DFT results

PET-OMAD-S (machine-learned potential) predicts that monoclinic SnZnSeTe [Cc] has a lowest optical phonon frequency at Γ (imaginary shown as negative) of 40.39 cm^-1.
HSE06+D3(BJ) gives triclinic C3F6 [P-1] a lowest optical phonon frequency at Γ (imaginary shown as negative) of 24.71 cm^-1.
r²SCAN+D3(BJ) gives phenanthrene (C14H10) (under an applied pressure of 3 GPa) a lowest optical phonon frequency at Γ (imaginary shown as negative) of 40.19 cm^-1.
EAM (force field) gives orthorhombic Fe2Pd5 [Immm] a lowest optical phonon frequency at Γ (imaginary shown as negative) of 50.22 cm^-1.